First-principles data

crystal & case & method & remark & bond dissociation energy (BDE) at 0 K [eV] \\
\hline
reaction MgF$_{2}$(g) → MgF(g) + F(g) & - & r²SCAN-D4//ωB97X-D3(BJ) & not checked against measurements & 5.86 \\
gas-phase dissociation ZnMe(hfac) → Zn(hfac) + CH3 & hfac: hexafluoroacetylacetonato & ωB97M-V//ωB97X-D3(BJ) & not checked against measurements & 3.20 \\
reaction MoF$_{3}$Cl$_{2}$(g) → MoF$_{2}$Cl$_{2}$(g) + F(g) & - & CCSD(T)//ωB97X-D3(BJ) & not checked against measurements; some of this molecule's thresholds have a large triples correction & 3.70 \\
reaction TiF$_{4}$(AsH$_{3}$)(g) → TiF$_{3}$(AsH$_{3}$)(g) + F(g) & - & ωB97M-V//ωB97X-D3(BJ) & not checked against measurements & 5.39 \\
gas-phase dissociation SeMe(SiH3) → Se(SiH3) + CH3 & - & ωB97M-V//ωB97X-D3(BJ) & not checked against measurements & 2.61 \\
gas-phase dissociation AuMe3(PMe3) → AuMe3 + PMe3 & - & B2GP-PLYP-D3(BJ)//ωB97X-D3(BJ) & not checked against measurements & 1.95 \\
reaction Ru(PF$_{3}$)$_{2}$(g) → Ru(PF$_{3}$)(g) + PF$_{3}$(g) & - & PBE0-D3(BJ)//ωB97X-D3(BJ) & not checked against measurements; a ground state's spin is unsure & 1.73 \\
the gas-phase dissociation Al(MeCp) → Al + MeCp & - & B2GP-PLYP-D3(BJ)//ωB97X-D3(BJ) & not checked against measurements & 3.92 \\
gas-phase dissociation Ta(NEt)Cl3 → TaCl3 + NEt & - & B2GP-PLYP-D3(BJ)//ωB97X-D3(BJ) & not checked against measurements; a ground state's spin is unsure & 6.49 \\
the gas-phase dissociation InMe(OAc) → In(OAc) + CH3 & - & ωB97M-V//ωB97X-D3(BJ) & not checked against measurements & 0.76 \\
reaction BCl$_{3}$(PH$_{3}$)(g) → BCl$_{2}$(PH$_{3}$)(g) + Cl(g) & - & PBE0-D3(BJ)//ωB97X-D3(BJ) & not checked against measurements & 4.32 \\
separation of gas-phase Mg(OH) into neutral Mg and OH fragments & - & r²SCAN-D4//ωB97X-D3(BJ) & not checked against measurements & 3.24 \\